Formula, Space group, Case, Method, Remark, Result
AlHfZn, I4mm, -, DFT-HSE06, -, density of states within about 0.2 eV of the Fermi level 0.458 states/eV per atom; mean Fermi velocity 5.833 10⁵ m/s; shear modulus (Hill average) 46.82 GPa; Young's modulus (Hill average) 121.1 GPa; elastic constant C11 172.2 GPa; elastic constant C12 65.16 GPa
W₃MoRu₂, "P4/mmm, tetragonal", -, DFT-PBEsol, -, "density of states within about 0.2 eV of the Fermi level 1.131 states/eV per atom; Drude plasma energy (mean over directions) 5.480 eV; Drude plasma energy (in the basal plane) 5.345 eV; Drude plasma energy (along c) 5.741 eV; resistivity times mean free path, ρλ (mean over directions) 7.245 10⁻¹⁶ Ω m²; resistivity times mean free path, ρλ (in the basal plane) 7.061 10⁻¹⁶ Ω m²"
WRu₂Ni, "P4/mmm, tetragonal", -2% [001] uniaxial strain, DFT-HSE06, -, "density of states within about 0.2 eV of the Fermi level 0.336 states/eV per atom; mean Fermi velocity 7.061 10⁵ m/s; energy relative to the unstrained cell 4.478 meV/atom; uniaxial stress, positive in tension -5.152 GPa"
CdTlSbTe, "R3m, rhombohedral", -, MN15-L, -, density of states within about 0.2 eV of the Fermi level 0.037 states/eV per atom
MgY2Ag, Fm-3m, -, r²SCAN+SOC, -, density of states within about 0.2 eV of the Fermi level 0.940 states/eV per atom; mean Fermi velocity 3.352 10⁵ m/s
BaPtSb2, P2/m, -, DFT (LDA), -, density of states within about 0.2 eV of the Fermi level 0.157 states/eV per atom; mean Fermi velocity 5.698 10⁵ m/s
TaIrNiZn, "I-4m2, tetragonal", -, DFT (LDA), -, density of states within about 0.2 eV of the Fermi level 0.464 states/eV per atom; mean Fermi velocity 1.934 10⁵ m/s
MoInZn₂, "P4/mmm, tetragonal", -, WC, -, density of states within about 0.2 eV of the Fermi level 0.610 states/eV per atom
Cr₂InB₂, "Cmmm, orthorhombic", +3% [010] uniaxial strain, AM05, -, density of states within about 0.2 eV of the Fermi level 0.719 states/eV per atom
Ti2NbSi2, P4/mbm, +1.5% uniaxial strain along [110], DFT-r2SCAN, -, "density of states within about 0.2 eV of the Fermi level 0.445 states/eV per atom; energy relative to the unstrained cell 2.973 meV/atom; uniaxial stress, positive in tension 4.097 GPa"
Nb3Mo, Cmcm, -, OFR2, -, density of states within about 0.2 eV of the Fermi level 1.054 states/eV per atom
PbSi₃, "P3m1, trigonal", -, DFT (LDA), -, density of states within about 0.2 eV of the Fermi level 0.181 states/eV per atom; mean Fermi velocity 3.927 10⁵ m/s
TiTaNiAu, "P4mm, tetragonal", -, optB88-vdW, -, density of states within about 0.2 eV of the Fermi level 0.510 states/eV per atom; mean Fermi velocity 4.390 10⁵ m/s
GaBNSb, "P3m1, trigonal", ε_biax = +1.2% in the (0001) plane, DFT-PBEsol, -, "density of states within about 0.2 eV of the Fermi level 0.138 states/eV per atom; resistivity times mean free path, ρλ (mean over directions) 38.48 10⁻¹⁶ Ω m²; resistivity times mean free path, ρλ (in the basal plane) 31.09 10⁻¹⁶ Ω m²; energy relative to the unstrained cell 3.621 meV/atom; mean in-plane stress, positive in tension 3.143 GPa; mean Fermi velocity 3.984 10⁵ m/s"
YVOSe2, C2/m, at 5 GPa, PBEsol+SOC, -, "density of states within about 0.2 eV of the Fermi level 0.731 states/eV per atom; largest spin moment on one atom 1.849 μB; largest orbital moment on one atom, in size 0.044 μB"
AgAuTe₂, "C2/m, monoclinic", -, DFT-HSE06, -, density of states within about 0.2 eV of the Fermi level 0.161 states/eV per atom; mean Fermi velocity 6.029 10⁵ m/s
CrMn₂Ru, "Fm-3m, cubic", -, OFR2, doubtful, density of states within about 0.2 eV of the Fermi level 0.510 states/eV per atom; mean Fermi velocity 2.317 10⁵ m/s; spin polarisation near the Fermi level 76.39 %; largest spin moment on one atom 3.190 μB
CoSi2, I4/mcm, at 6 GPa, DFT-r2SCAN, -, density of states within about 0.2 eV of the Fermi level 0.310 states/eV per atom
Rh₂IrAl₃, "P4/mmm, tetragonal", -, DFT-HSE06, -, density of states within about 0.2 eV of the Fermi level 0.163 states/eV per atom
HfZr₂Pt₃Zn₃, "Amm2, orthorhombic", -, DFT-PBEsol, -, density of states within about 0.2 eV of the Fermi level 0.597 states/eV per atom
PtAu, "R-3m, rhombohedral", -, DFT-PBEsol, -, "density of states within about 0.2 eV of the Fermi level 0.604 states/eV per atom; mean Fermi velocity 6.330 10⁵ m/s; Drude plasma energy (mean over directions) 6.800 eV; Drude plasma energy (in the basal plane) 7.128 eV; Drude plasma energy (along c) 6.093 eV; resistivity times mean free path, ρλ (mean over directions) 8.412 10⁻¹⁶ Ω m²"
Ti2NbSn, Ama2, on the lattice of Ti2VSn, OFR2, "doubtful: the average over energy may be far from the value at the Fermi level itself, and can even change the other way", density of states within about 0.2 eV of the Fermi level 1.396 states/eV per atom
MnPd₂Pb, "Fm-3m, cubic", "+2.4% (001) biaxial strain, out-of-plane dimension fixed", DFT-PBEsol, -, "density of states within about 0.2 eV of the Fermi level 0.530 states/eV per atom; mean Fermi velocity 5.862 10⁵ m/s; spin polarisation near the Fermi level -1.66 %; largest spin moment on one atom 4.126 μB; energy relative to the unstrained cell 14.55 meV/atom; mean in-plane stress, positive in tension 5.338 GPa"
TaMoW2, Fm-3m, on the lattice of TaNbW2, DFT-r2SCAN, -, density of states within about 0.2 eV of the Fermi level 0.396 states/eV per atom
ScRhAu2, I4/mmm, -, r²SCAN-L, -, density of states within about 0.2 eV of the Fermi level 0.382 states/eV per atom; mean Fermi velocity 3.982 10⁵ m/s
AuCu₂SbS₄, "I-42m, tetragonal", -, DFT-PBEsol, -, density of states within about 0.2 eV of the Fermi level 0.248 states/eV per atom; elastic constant C11 97.04 GPa; elastic constant C12 71.29 GPa; elastic constant C13 69.93 GPa; elastic constant C33 95.69 GPa; elastic constant C44 -13.69 GPa
Hf₂NbSe₆, "R-3, rhombohedral", -, r²SCAN+D3(BJ)+SOC, -, density of states within about 0.2 eV of the Fermi level 0.478 states/eV per atom
Mn₂CoGa, "F-43m, cubic", "+2.4% (111) biaxial strain, out-of-plane dimension fixed", DFT (LDA), -, density of states within about 0.2 eV of the Fermi level 0.602 states/eV per atom; mean Fermi velocity 3.448 10⁵ m/s; spin polarisation near the Fermi level -13.44 %; largest spin moment on one atom 3.588 μB
Au₃InAl₂, "P4/mmm, tetragonal", -, DFT-r2SCAN, -, "density of states within about 0.2 eV of the Fermi level 0.334 states/eV per atom; Drude plasma energy (mean over directions) 8.338 eV; Drude plasma energy (in the basal plane) 8.572 eV; Drude plasma energy (along c) 7.849 eV; resistivity times mean free path, ρλ (mean over directions) 9.031 10⁻¹⁶ Ω m²; resistivity times mean free path, ρλ (in the basal plane) 8.544 10⁻¹⁶ Ω m²"
MgRhZn, "Imma, orthorhombic", -, mBEEF, -, density of states within about 0.2 eV of the Fermi level 0.378 states/eV per atom
CrCo₂Al, "Fm-3m, cubic", ε_biax = +2% in the (001) plane, PBEsol+SOC, -, "density of states within about 0.2 eV of the Fermi level 1.041 states/eV per atom; largest spin moment on one atom 1.553 μB; largest orbital moment on one atom, in size 0.018 μB"
Nb4AlSiN2, P-6m2, -, v2-sregTM, -, density of states within about 0.2 eV of the Fermi level 0.394 states/eV per atom